Calculated properties

Formula, System, Method, Remark, ΔE‡ (from the adsorbed state) [eV], Saddle-point energy relative to the isolated reactants [eV]
"aminated (001) surface of monoclinic HfO2 with bridging NH2 and OH densities of 3.8 and 3.8 nm⁻², respectively", "reaction aniline → NHPh* + H* (by N-H scission), 1.06 nm² cell", r²SCAN+rVV10, this method missed its lab check on barriers; the slab has a lower form, 0.84, -0.18
F-terminated amorphous SiO2 (4.1 F nm⁻²), "reaction F* + BuSH → SBu* + HF (BuSH = butanethiol), 1.45 nm² cell", HSE06-D3(BJ)//r²SCAN+rVV10, r2SCAN+rVV10 missed its lab check on barriers; one patch of a glass that a learned potential made; the slab has a lower form, 1.83, 1.11